Simulation summary

Formula & Space group & Case & Method & E$_{f}$ (unrelaxed) [eV] & net moment change [Bohr magnetons] \\
\hline
AlPt$_{3}$ & I4/mcm & neutral Al vacancy (VAl), μ_Al at the Al-rich limit & DFT (r2SCAN) & 3.86 & 0.0 \\